Calculated properties

| Formula | Case | Method | Remark | Result |
|---|---|---|---|---|
| a free-standing (101) film of 3 cation layers cut from tetragonal (P42/nmc) HfO2 | indexed on a 3.6 × 3.6 × 5.2 Å cell, with 4 H2O taken up on each face per 45 Å² cell | r2SCAN+rVV10 | not checked against measurements; it may have no barrier to the lower form; only metastable | ΔE vs. bulk m-phase (P21/c) and free H2O at 0 K -8.6 meV per cation; energy relative to the most stable structure found for this film 6 meV per cation |
| a free-standing (111) film of 3 cation layers cut from monoclinic (P21/c) ZrO2 | with 4 H2O taken up on each face per 49 Å² cell | HSE06 on r2SCAN+rVV10 geometries | not checked against measurements | ΔE vs. bulk m-phase (P21/c) and free H2O at 0 K -42.9 meV per cation |
| a free-standing (100) film of 6 cation layers cut from monoclinic (P21/c) Hf0.5Zr0.5O2 | Hf and Zr in alternate planes, with 2 H2O taken up on each face per 27 Å² cell | HSE06 on r2SCAN+rVV10 geometries | not checked against measurements | ΔE vs. bulk m-phase (P21/c) and free H2O at 0 K -6.9 meV per cation |